{"formula": "SiHF3", "sg": "Cmc21", "case": "under 3 GPa pressure", "xc": "rVV10", "lowest optical phonon at the zone centre (negative if imaginary) [cm⁻¹]": 67.73}
{"formula": "ZnSnF6", "sg": "R-3", "xc": "PET-OMat-S (machine-learned potential)", "lowest optical phonon at the zone centre (negative if imaginary) [cm⁻¹]": 95.36}